An In-for-Mo substitution in molybdenum diphosphide (Cmc21, orthorhombic) (25% In-doped) was studied in PBEsol, where its DOS within ~0.4 eV of EF equals 0.287 states/eV per atom.
Ba2IrMnO6 (Fm-3m, cubic) was studied in HSE06, where its DOS within ~0.4 eV of EF equals 0.278 states/eV per atom, its spin polarization near EF equals -28.95 % and its largest local magnetic moment (spin contribution) equals 3.815 μB.
Within HSE06, ZrCoBC (P4/nmm, tetragonal) is found to have a DOS within ~0.2 eV of EF of 0.169 states/eV per atom.
Experiment gives undoped GeSe2 (amorphous) an optical gap of 2.2 eV (optical absorption). An I-for-Se substitution in germanium(IV) selenide (C2/m, monoclinic) (1/24 substitution) was studied in DD-r²SCANH, where its calculated largest gap near EF equals 1.085 eV, its net spin magnetic moment per cell equals 1 μB and its largest local magnetic moment (spin contribution) equals 0.131 μB.
Within HISS, Ru4Ni(010) (Immm, orthorhombic) (7.4 Å thick layer) (remark: doubtful: it includes the strain energy of another functional's geometry) is found to have a surface energy γ of 3.33 J m⁻².
Within HSE06, a neutral K-site vacancy in K2HF (R-3m, rhombohedral) (supercell of 52 atoms) is found to have a calculated largest gap near EF of 4.584 eV, a calculated occupied-unoccupied gap of 0.000 eV, a net spin magnetic moment per cell of 1 μB and a largest local magnetic moment (spin contribution) of 0.199 μB.
HgZn5S3Se3 (Pmm2, orthorhombic) was studied in GW (G0W0 from PBEsol), where its calculated largest gap near EF equals 1.648 eV and its calculated occupied-unoccupied gap equals 1.648 eV.
CaZnPH (Cmc21) was studied in GW (G0W0 from PBEsol), where its calculated E_gap equals 1.67 eV.
Within PBEsol, Si substituting for Ge in IrCoGe2 (Fm-3m) (1 in 16) is found to have a net spin magnetic moment per cell of 11.85 μB and a largest local magnetic moment (spin contribution) of 1.150 μB.
Within BEEF-vdW, Hf3Co2NiSi3(11-20) (P3m1, trigonal) (5.9 Å thick layer) is found to have a calculated E_gap of 0.00 eV.
Within HSE03, a film, in (001) orientation, of MgV5Ru6 (roughly 13 Å in thickness, corresponding to a {110} face of the cubic parent) is found to have a DOS within ~0.2 eV of EF of 0.620 states/eV per atom.
Ti2GaN(11-20) (R3m, rhombohedral) (7.4 Å thick layer) was studied in BEEF-vdW, where its WF equals 3.54 eV.